First-principles data

r2SCAN gives the carbon–carbon complex (C_Si–C_i) in 4H-SiC (P6_3mc) (4H polytype, charge -1, Cs symmetry, local vibrational mode: the 2nd highest of 2) a Δω_harm (¹²C→¹³C at both defect C atoms) of -23.0 cm⁻¹ and a harmonic isotope shift ν(¹³C) − ν(¹²C) for one C neighbor 1.51 Å from the defect's C of -13.4 cm⁻¹. r2SCAN predicts that the nitrogen–oxygen complex (N_Si–O_i) in diamond cubic Si (Fd-3m) (charge 0, C1 symmetry, local vibrational mode: the 2nd highest of 4) has an isotopic shift in harmonic frequency on replacing the defect's ¹⁴N with ¹⁵N of -19.4 cm⁻¹. r2SCAN gives Ti on Hf's site next to interstitial O in monoclinic HfO2 (P21/c) (charge 0, at a 3-fold site of O, C1 symmetry, local vibrational mode: the only one, mainly a stretch of O-O) (remark: its lab check passed, but had no case like this) a Δω_harm (¹⁶O → ¹⁸O at the defect O) of -25.0 cm⁻¹ and a harmonic mode shift Δν upon ¹⁸O labeling of one ¹⁶O site 1.48 Å away from the defect O of -25.1 cm⁻¹.